Calculated properties

* vacancy-ordered double perovskite Rb2SeBr6 (space group Fm-3m): DFT (PBEsol) K0 14 GPa
* CrV2TiC4 (space group R3m): SevenNet-l3i5 (machine-learned potential) K0 339 GPa
* cubic perovskite TiBaO3: MACE-MPA-0 (machine-learned potential) K0 172 GPa [measured: bulk modulus 200 GPa (cubic perovskite)]
* CoCuBr2I2 (space group P1): MACE-MPA-0 (machine-learned potential) K0 6 GPa
* GaNbTiHf (space group P4mm), at the lattice parameters of HfTiNbSn: DFT (PBEsol) K0 90 GPa
* SnHgNa2Cl6 (space group R3): DFT (PBEsol) K0 28 GPa
* Au3Ta (space group Pm-3m): PET-OMat-S (machine-learned potential) K0 147 GPa
* W4Nb2TaHf (space group C2/m): PET-OMat-S (machine-learned potential) K0 213 GPa
* PbBiAsO5 (space group P-1): DFT (PBEsol) K0 31 GPa
* Sr2YScAg4Zn4 (space group C2/m): PET-OMat-S (machine-learned potential) K0 47 GPa
* Bi2ScO4Cl (space group P4/mmm): SevenNet-l3i5 (machine-learned potential) K0 75 GPa
* Rb2SnSb2 (space group Ibam): hybrid DFT (HSE06) K0 15 GPa
* Sn3STe2 (space group Cm): DFT (r2SCAN) K0 29 GPa
* GeMg4O5 (space group I4/mmm): MACE-MPA-0 (machine-learned potential) K0 128 GPa
* HfLiRbF6 (space group P312): vdW-DF-C09 K0 29 GPa
* CuSr2H6 (space group P-3m1): DFT (PBEsol) K0 54 GPa